First-principles data

amorphous InGaZnO4 of low density (4.75 g/cm³), Zn atom (bonded to 4 O; 3.38 Å from the defect) at an O vacancy holding one H (charge +1; as H on metal; the missing O was bonded to 3 In; nearest metals In at 1.9 Å, In at 2.1 Å, In at 2.1 Å, Zn at 3.2 Å and Zn at 3.4 Å) | r²SCAN (remark: such values missed their lab check; a learned potential made the glass) | ⁶⁷Zn NMR quadrupolar coupling parameter C_Q: 36.5 MHz | electric-field-gradient (EFG) asymmetry η: 0.84
a-In-Zn-O (cation ratio In:Zn = 1:3), Zn atom (bonded to 4 O; 3.55 Å from the defect) at an O vacancy (charge 0; the missing O was bonded to 2 In and 2 Zn; nearest metals In at 1.7 Å, Zn at 2.3 Å, In at 2.5 Å, Zn at 2.6 Å and Zn at 3.1 Å) | LAK on r2SCAN geometries (remark: such values missed their lab check; a learned potential made the glass; it may ionize in a larger cell; includes a lasting rearrangement of the glass; the sign means little, as η is near 1) | ⁶⁷Zn NMR quadrupolar coupling parameter C_Q: 6.6 MHz
amorphous phase of In-Ga-Zn-O with 4:2:3 cation stoichiometry, Zn atom (bonded to 4 O; 3.63 Å from the defect) at an O vacancy holding one H (charge +1; as H on metal; the missing O was bonded to 3 In and 1 Zn; nearest metals In at 2.1 Å, In at 2.3 Å, Zn at 2.3 Å, In at 2.4 Å and Zn at 3.2 Å) | HSE06 on r2SCAN geometries (remark: such values missed their lab check; a learned potential made the glass) | ⁶⁷Zn NMR quadrupolar coupling parameter C_Q: 15.0 MHz
a-Ga-Zn-O (cation ratio Ga:Zn = 1:5), Zn atom (bonded to 4 O; 3.09 Å from the defect) at interstitial H (charge -1; as a hydroxyl; nearest metals Ga at 2.4 Å, Zn at 2.5 Å, Zn at 2.5 Å, Zn at 2.6 Å and Zn at 3.0 Å) | r²SCAN (remark: such values missed their lab check; a learned potential made the glass; it may ionize in a larger cell; metals trap two of the electrons, and in HSE06 such forms are almost never as stable as charge +1; includes a lasting rearrangement of the glass; the sign means little, as η is near 1) | ⁶⁷Zn NMR quadrupolar coupling parameter C_Q: -20.6 MHz | electric-field-gradient (EFG) asymmetry η: 0.94
amorphous phase of In-Ga-Zn-O with 1:3:2 cation stoichiometry, Zn atom (bonded to 4 O and 1 H; to 4 O without the defect; 1.84 Å from the defect) at an O vacancy holding one H (charge +1; as H on metal; the missing O was bonded to 2 Ga and 1 Zn; nearest metals Ga at 1.7 Å, Zn at 1.9 Å, Ga at 2.1 Å, Ga at 2.9 Å and In at 3.5 Å) | HSE06 on r2SCAN geometries (remark: such values missed their lab check; a learned potential made the glass) | ⁶⁷Zn NMR quadrupolar coupling parameter C_Q: 15.7 MHz
amorphous In-Ga-Zn oxide (In:Ga:Zn = 1:1:2), Zn atom (bonded to 4 O; 3.56 Å from the defect) at interstitial H (charge -1; as H on metal; nearest metals Zn at 1.7 Å, In at 1.9 Å, Ga at 2.9 Å, Zn at 3.4 Å and Zn at 3.5 Å) | HSE06 on r2SCAN geometries (remark: such values missed their lab check; a learned potential made the glass; usually not the lowest form at this charge) | ⁶⁷Zn NMR quadrupolar coupling parameter C_Q: -21.2 MHz
amorphous phase of In-Ga-Zn-O with 5:1:6 cation stoichiometry, Zn atom (bonded to 4 O; 2.77 Å from the defect) at interstitial H (charge +1; as a hydroxyl; nearest metals Zn at 2.6 Å, Ga at 2.7 Å, Zn at 2.8 Å, Zn at 2.8 Å and In at 2.9 Å) | LAK on r2SCAN geometries (remark: such values missed their lab check; a learned potential made the glass) | ⁶⁷Zn NMR quadrupolar coupling parameter C_Q: 30.7 MHz
amorphous phase of In-Ga-Zn-O with 1:3:6 cation stoichiometry, Zn atom (bonded to 4 O; 2.69 Å from the defect) at an O vacancy holding two H (charge +2; as one H on metal and a hydroxyl; the missing O was bonded to 1 In, 1 Ga and 2 Zn; nearest metals Ga at 1.9 Å, Zn at 2.0 Å, Zn at 2.2 Å, In at 3.1 Å and Ga at 3.5 Å) | HSE06 on r2SCAN geometries (remark: such values missed their lab check; a learned potential made the glass; the sign means little, as η is near 1) | ⁶⁷Zn NMR quadrupolar coupling parameter C_Q: -12.1 MHz
amorphous phase of In-Ga-Zn-O with 3:1:2 cation stoichiometry, Zn atom (bonded to 4 O; 3.80 Å from the defect) at interstitial H (charge -1; as a hydroxyl; nearest metals Zn at 2.3 Å, In at 2.4 Å, In at 2.7 Å, In at 2.8 Å and In at 3.0 Å) | r²SCAN (remark: such values missed their lab check; a learned potential made the glass; metals trap two of the electrons, and in HSE06 such forms are almost never as stable as charge +1; includes a lasting rearrangement of the glass) | ⁶⁷Zn NMR quadrupolar coupling parameter C_Q: 23.0 MHz | electric-field-gradient (EFG) asymmetry η: 0.85
a-Ga-Zn-O (cation ratio Ga:Zn = 1:2), Zn atom (bonded to 5 O at 1.94 to 2.45 Å), quenched, defect-free, sample ID 1 | LAK on r2SCAN geometries (remark: such values missed their lab check; a learned potential made the glass) | ⁶⁷Zn NMR quadrupolar coupling parameter C_Q: -13.8 MHz
a-Ga-Zn-O (cation ratio Ga:Zn = 2:1), Zn atom (bonded to 4 O; to 5 O without the defect; 3.20 Å from the defect) at interstitial H (charge -1; as H on metal; nearest metals Ga at 1.6 Å, Ga at 1.9 Å, Ga at 2.6 Å, Zn at 2.7 Å and Zn at 3.2 Å) | HSE06 on r2SCAN geometries (remark: such values missed their lab check; a learned potential made the glass; usually not the lowest form at this charge) | ⁶⁷Zn NMR quadrupolar coupling parameter C_Q: -21.0 MHz
amorphous phase of In-Ga-Zn-O with 1:1:4 cation stoichiometry, Zn atom (bonded to 4 O; 3.75 Å from the defect) at interstitial H (charge -1; as H on metal; nearest metals Zn at 1.7 Å, In at 1.9 Å, Zn at 2.5 Å, In at 2.9 Å and Zn at 3.2 Å) | LAK on r2SCAN geometries (remark: such values missed their lab check; a learned potential made the glass; usually not the lowest form at this charge) | ⁶⁷Zn NMR quadrupolar coupling parameter C_Q: 11.8 MHz